Simulation summary

r2SCAN meta-GGA predicts that tetragonal Rh4CuAl5 (space group P4/mmm) has a formation energy per atom of -0.99 eV per atom. DFT-LDA predicts that chalcopyrite lithium gallium telluride (space group I-42d) has an electron effective mass of 0.47 m_e. r2SCAN+SOC predicts that the (0 0 1) facet of tetragonal Pt8Ge (space group I4/mmm) (slab thickness = 7.9 Å) has a calculated energy gap of 0.00 eV. DFT (PBEsol) gives the Sb_S^0 defect in monoclinic Sc4Sb2PS (space group P2/m) (32-atom host supercell, chemical potentials taken from the elemental phases) a formation energy of 2.41 eV. DFT (PBEsol) predicts that the (110) surface of ScPd2Ga (space group Fm-3m) (20.0 Å film) has a WF of 4.02 eV. GW (G0W0 from r2SCAN) gives the As_Sb defect in orthorhombic ordered In0.5Al0.5P0.5Sb0.5 (space group P2221) (with 25% arsenic) (remark: doubtful: differences from other cells or methods may come from unequal k-meshes, smearings or other settings) a calculated largest spacing between adjacent energy levels near the Fermi level of 0.898 eV and a calculated E_gap (HOMO-LUMO) of 0.898 eV. DFT (PBEsol) gives the (1 0 0) facet of tetragonal Sr4SbTe2Cl (space group I4/mmm) (slab thickness = 9.8 Å) a surface energy σ of 0.35 J m-2. DFT (PBEsol) predicts that orthorhombic ZrTiTaGe2 (space group Cmmm) has a DOS within ~0.4 eV of EF of 0.506 states/eV per atom, a modulus of rigidity (Hill average) of 97.43 GPa, a Hill Young's modulus EH of 243.2 GPa, a highest zone-center phonon frequency of the computed cell of 314.9 cm-1, an energy relative to the composition-weighted average of Ti2TaGe2 and Zr2TaGe2 in their P4/mbm forms of 21.60 meV atom⁻¹ and a VRH Poisson's ratio of 0.248. HSE12s predicts that the (100) surface of Y2Sc2AlN5 (space group C2/m) (14.1 Å film) has an ionization potential of 2.91 eV. HSE06 hybrid DFT gives the V_N^0 defect (site 1 of 8) in triclinic HfTa2Nb5N8 (space group P1) (supercell size: 32 atoms) a DOS within ~0.4 eV of EF of 0.195 states/eV per atom. r2SCAN meta-GGA gives monoclinic Sc8RuPtPd4Zn2 (space group C2/m) a mean Ru–neighbor distance (8 nearest neighbors) of 2.797 Å and a mean Pt–neighbor distance (8 nearest neighbors) of 2.835 Å. rVV10 predicts that a nanosheet of monoclinic copper germanate (space group C2/m) (1-layer) (remark: not the ground state) has an EA of 6.23 eV. GFN1-xTB (tight binding) gives the Sb_Ca defect in orthorhombic CaTi2O4 (space group Cmcm) (1 in every 6 substituted) (remark: doubtful) a DOS within ~0.4 eV of EF of 0.955 states/eV per atom. r2SCAN meta-GGA gives Fe substituting for Mn in MnGaGe (space group P4/nmm) (1 in 8) a ΔE_sub of 0.24 eV. r2SCAN meta-GGA gives the (1 0 0) facet of tetragonal RuNiCuAl2 (space group I4mm) (slab thickness = 4.4 Å) a DOS within ~0.2 eV of EF of 0.712 states/eV per atom. HSE06 hybrid DFT gives the Ga_Al^0 defect (site 2 of 3) in orthorhombic ordered Ga0.625Al0.375As0.125Sb0.875 (space group Pmm2) (32-atom host supercell, chemical potentials taken from the elemental phases) (remark: doubtful: it includes the strain energy of another functional's geometry) a formation energy of 0.06 eV.